First-principles data

With r2SCAN+rVV10, we obtain for Na2PbGeTe3Se [Cm] an electron effective mass of 0.43 electron masses.

Calculations on CsLiMnTe2 [I-4m2] with LAK (remark: not the ground state) yield an electron effective mass of 1.03 electron masses.

Calculations on KLiTe [P63/mmc] with LDA yield an electron effective mass of 0.24 electron masses.

With r2SCAN+D3(BJ)-ATM, we obtain for MgY2HfO6 [R-3] an electron effective mass of 0.73 electron masses.

Calculations on CsCaAs [P4/nmm] with BEEF-vdW yield an electron effective mass of 0.22 electron masses.

Calculations on KCoTe2 [R3m] with mBEEF yield an electron effective mass of 0.38 electron masses.

Calculations on CdHgZn2Te2Se2 [Cm] with r²SCAN yield an electron effective mass of 0.07 electron masses.

Calculations on Ba3PbTa2O9 [P-3m1] with r²SCAN yield an electron effective mass of 1.53 electron masses.

Calculations on RbLi5O6 [Imm2] with PBEsol (remark: doubtful) yield an electron effective mass of 1.02 electron masses.

With r²SCAN, we obtain for Al4PAsSb2 [Amm2] an electron effective mass of 0.22 electron masses.

Calculations on Li2GaBS4 [I-4] with PBEsol yield an electron effective mass of 0.47 electron masses.

Calculations on SnPbCl4 [P-1] with TM yield an electron effective mass of 0.70 electron masses.

With r²SCAN, we obtain for Li2PbF6 [P-31m] an electron effective mass of 0.90 electron masses.

With PBEsol, we obtain for MgHg2Zn2S5 [R3m] an electron effective mass of 0.11 electron masses.

With LDA, we obtain for LiYS2 [R3m] an electron effective mass of 0.70 electron masses.

With v2-sregTM, we obtain for Ca2NBr [R3m] an electron effective mass of 0.97 electron masses.

With PBEsol, we obtain for Cu2TiF6 [P-31m] (remark: doubtful) an electron effective mass of 3.23 electron masses.

Calculations on Na2YAgI5Br [P1] with HSE06 (remark: doubtful) yield an electron effective mass of 1.23 electron masses.

Calculations on ZnCd3STe3 [Cm] with r²SCAN yield an electron effective mass of 0.11 electron masses.

With r2SCAN+rVV10, we obtain for AlSiTe [R-3m] (remark: doubtful: two programs disagree under rev-vdW-DF2) an electron effective mass of 0.67 electron masses.

Calculations on GaAl2B2P5 [R3m] with PBEsol yield an electron effective mass of 0.40 electron masses.

With MS2, we obtain for Y2SSe2 [Immm] an electron effective mass of 0.45 electron masses.

With rSCAN, we obtain for GaAl4N2P3 [I-4m2] (remark: doubtful: the gap is so narrow that the bands may be inverted) an electron effective mass of 0.14 electron masses.

With mTASK, we obtain for La3Au3SbAs2H3 [R3] an electron effective mass of 0.62 electron masses.